{"formula": "gaseous MoCpBr(CO)2", "xc": "PBE0-D3(BJ)//ωB97X-D3(BJ)", "E(triplet) − E(singlet) [kJ mol⁻¹]": 7.2}
{"formula": "gaseous Mo(N(CH3)2)3I", "xc": "ωB97M-V//ωB97X-D3(BJ)", "E(triplet) − E(singlet) [kJ mol⁻¹]": 15.3}
{"formula": "gaseous Ni(CH2CHCH2)(CH3CH2O)", "xc": "ωB97M-V//ωB97X-D3(BJ)", "E(triplet) − E(singlet) [kJ mol⁻¹]": 31.2}
{"formula": "gaseous Mo(OSiH2OSiH2N(CH3)2)(N(CH3)2)3", "xc": "PW6B95-D3(BJ)//ωB97X-D3(BJ)", "E(triplet) − E(singlet) [kJ mol⁻¹]": 30.7}